SmSbTe (P4/nmm, #129); r²SCAN (remark: 4f moments left out); magnetic moment per atom: 0.00 μB/atom